Formula & System & Theory & Remark & Result \\
\hline
O at the Σ9 (221)[1-10] symmetric tilt grain boundary in fcc Cu & 1.3 solute atoms per nm² & GGA-PBEsol & the same calculation in r2SCAN missed its lab check & segregation energy from its most stable site in bulk Cu (negative if bound) (most stable site) -0.98 eV \\
perovskite SrTiO$_{3}$:Ca (4 Ca_Sr per 8 f.u.) & (110)-oriented film, +2% biaxial epitaxial strain, one SQS supercell, P1 symmetry, a$_{pc}$ ≤ b$_{pc}$ & GGA-PBEsol & not checked against measurements; the perovskite cell's tilts and polarity may come from its cation order; for one orientation of the dopants & mean bond angle at the anions that join octahedra 160.3 degrees; largest deviation of a cell angle from 90° 1.8 degrees \\
a-SiCN:H (39 at.% H, Si$_{36}$N$_{22}$C$_{28}$H$_{54}$) & reaction Si-N + H2 → Si-H + H-N of one molecule with one Si-N bond, at one 1.73 Å bond picked as typical, with the attacked Si bonded to 2 N and 2 C, and the leaving N to 1 H and 2 Si at angles of 121° and 123° to the bond, before the molecule comes & r2SCAN+rVV10 & the glass is a bond-switching model & Bader charge of the attacked Si 2.97 e; Bader charge of the leaving N -1.98 e \\
polar orthorhombic (Pca21) ZrO2 with Sc on 6.25% of the cation sites and compensating vacancies on 1.56% of the O sites & (001) film at 0% biaxial strain, one quasi-random Zr30Sc2O63 cell & r²SCAN & not checked against measurements & lattice constant a 5.276 Å; lattice constant b 5.071 Å; lattice constant c 5.107 Å \\